Calculated properties

We ran DFT-r2SCAN on AgLaCaSe₃ [P2₁/m, monoclinic] and found that its electron effective mass is 0.51 electron masses. We ran DFT-r2SCAN on Cd₈Mg₂S₆Te₃Se [Pm, monoclinic] and found that its electron effective mass is 0.15 electron masses. When a two-dimensional structure of MoWSSe₃ [P2₁/m, monoclinic] (1-layer) is calculated with TM (remark: doubtful), the electron effective mass is 0.44 electron masses. When HfTeSe₄ [P2/m, monoclinic] is calculated with r²SCAN+D3(BJ), the electron effective mass is 0.19 electron masses.